Calculated properties

ωB97M-V/SMD//B3LYP-D4 gives the first transition state of Ge-Si bond breaking in the wet etching of SiGe by aqueous OH⁻ (cluster model Ge(OH)F2-SiH3) (3 further explicit waters, etchant at 1 mol/L, associative path; at this point: Ge-O forms and H transfer) a WBI of the Ge–Si bond to the leaving group of 0.91, a charge of the central Ge in Knizia's intrinsic atomic orbital scheme of 1.39 e, a leaving-silicon IAO charge of 0.44 e and a Ge-O Wiberg bond order (forming bond) of 0.21.
ωB97M-V/SMD//B3LYP-D4 gives the intermediate for aqueous cleavage of the Ge-Si bond in the Ge(OH)3-SiH3 cluster model of SiGe by HF in the presence of H3O⁺ (3 further explicit waters, etchant at 1 mol/L, its parts already together, associative path; at this point: adduct) a WBI of the Ge–Si bond to the leaving group of 0.91, a charge of the central Ge in Knizia's intrinsic atomic orbital scheme of 1.34 e, a leaving-silicon IAO charge of 0.48 e and a Wiberg bond order of the new Ge–F bond of 0.52.